NiCu₅Al₆(010) slab (No. 65), d_slab = 6.2 Å / DFT (PBEsol) / density of states within about 0.2 eV of the Fermi energy 0.284 states/eV per atom
Y₂S₃(010) slab (No. 62), d_slab = 5.7 Å / HSE06 hybrid DFT / calculated band gap E_g 2.85 eV; vs expt.: bulk Y2S3 (monoclinic, P21/m): band gap 2.58 eV
TiCrAl₆ (No. 123) / vdW-DF / density of states within about 0.4 eV of the Fermi energy 0.465 states/eV per atom / spin polarization near the Fermi level -8.30 % / largest atomic spin magnetic moment 2.214 μ_B
Sr₃MnNi₂O₉ (No. 164) / vdW-DF2 / magnetic moment per atom 0.19 μ_B/atom
Bi₂Ge₃O₉ (No. 176), bromine incorporated on the oxygen sublattice (next to 1 Ge), substituted fraction x = 1/18 / r2SCAN meta-GGA / total spin moment per cell 1 μ_B / largest atomic spin magnetic moment 0.149 μ_B
La₃PbC (No. 166), aluminum incorporated on the lead sublattice, substituted fraction x = 1/7 / r2SCAN meta-GGA / a-axis length 7.409 Å / lattice parameter c 9.071 Å / mean distance between the dopant and its 12 nearest neighbours 3.669 Å / relative change in volume per atom -0.119 %
Ba₂CaFeO₆(110) slab (No. 225), d_slab = 8.7 Å / DFT (PBEsol) / surface energy γ 1.12 J/m2
ordered Sn₀.₅Ge₀.₅Se₂ (No. 10), nanosheet, number of layers: 1 / rev-vdW-DF2 / formation energy -0.14 eV atom⁻¹
FeB-type TiSi(110) slab (No. 62), d_slab = 9.5 Å / vdW-DF-cx (remark: doubtful: it includes the strain energy of another functional's geometry) / surface energy γ 2.23 J/m2
Sr₂SnO₄(110) slab (No. 64), d_slab = 5.2 Å / HSE06 hybrid DFT / surface energy γ 1.09 J/m2
NbMo₃S₈, nanosheet / rMS-RPBEl / density of states within about 0.4 eV of the Fermi energy 0.308 states/eV per atom
PdNi₃(010) slab (No. 12), d_slab = 6.4 Å / HSE06 hybrid DFT (remark: doubtful: it includes the strain energy of another functional's geometry) / surface energy γ 1.72 J/m2
Ga₃Al₅P₂As₆ (No. 160), beryllium incorporated on the aluminum sublattice (site 4 of 5), substituted fraction x = 1/15 / r2SCAN meta-GGA / ΔE_sub 1.39 eV
TiSn₂S₆ (No. 162), nanosheet, 2 layers thick / DFT-LDA / EA 6.35 eV
La₃GeS₂ (No. 164), silicon incorporated on the germanium sublattice, substituted fraction x = 1/4 / HSE06 hybrid DFT / density of states within about 0.4 eV of the Fermi energy 0.317 states/eV per atom
Zn₇SSe₆ (No. 44), neutral interstitial zinc, vs. pure elements, 28 atoms/cell / r2SCAN+D4 / formation energy E_f 3.20 eV
ZrPtSe₄ (No. 12), nanosheet, number of layers: 1 / HSEsol / EA 4.55 eV
ordered MgS₀.₅Se₀.₅(010) slab (No. 59), d_slab = 10.6 Å / optB86b-vdW / EA 3.10 eV
Ti3Mo2Pt (Cmmm), (010) surface, 6.6 Å film / HSE06 hybrid DFT (remark: doubtful: it includes the strain energy of another functional's geometry) / surface energy γ 2.35 J/m2
GdCu, (110)-oriented film, around 12 angstroms thick, outermost copper swapped out for silver / r2SCAN meta-GGA / calculated band gap E_g 0.00 eV
ilmenite-type MgGeO₃(10-11) slab, d_slab = 12.3 Å / MACE-MPA-0 (machine-learned potential) / surface energy γ 1.52 J/m2
La3AgO6 (P2/m), (110) surface, 9.5 Å film / HSE06 hybrid DFT / calculated smallest valence-to-conduction band gap at the same k-point 2.512 eV
GdCd₂ (No. 191), lutetium incorporated on the gadolinium sublattice, doped with 8.33% lutetium / DFT (PBEsol) / density of states within about 0.4 eV of the Fermi energy 1.324 states/eV per atom / spin polarization near the Fermi level -43.60 % / total spin moment per cell 81.59 μ_B / largest atomic spin magnetic moment 7.225 μ_B
MgMnF₄(110) slab (No. 15), d_slab = 9.2 Å / HSE06 hybrid DFT / magnetic moment per atom 0.83 μ_B/atom
TaCrGe (P-62m), (10-10) surface, 17.4 Å film / MACE-MPA-0 (machine-learned potential) / surface energy γ 2.08 J/m2
In₅NP₄ (No. 8), neutral vacant indium site (site 2 of 5), 30 atoms/cell / DFT-LDA (remark: doubtful: the moment doesn't fit the electron count, so bands are partly filled on this k-mesh) / total spin moment per cell 0.775 μ_B / largest atomic spin magnetic moment 0.169 μ_B
Pd4Au5 (I4/mmm), (110) surface, 12.0 Å film / MS0 / E_vac − E_F 5.27 eV
V₄SiSe₈(001) slab (No. 216), d_slab = 5.0 Å / DFT (PBEsol) / density of states within about 0.2 eV of the Fermi energy 0.588 states/eV per atom / spin polarization near the Fermi level -71.76 % / largest atomic spin magnetic moment 0.483 μ_B
Cu4TeSeS2 (P1) / DFT (PBEsol) / formation energy -0.05 eV atom⁻¹
La₄PdAg₃(110) slab (No. 123), d_slab = 10.6 Å / AM05 / calculated band gap E_g 0.00 eV
Ge6As4SbP (Cm) / rev-vdW-DF2 / mean atomic volume 23.9 Å^3/atom
Cs₂TlRhCl₆ (No. 225), bromine incorporated on the chlorine sublattice, substituted fraction x = 1/24 / SOGGA11-X / calculated largest E_g near the Fermi energy 5.639 eV / calculated energy separation between the highest filled and lowest empty states 5.639 eV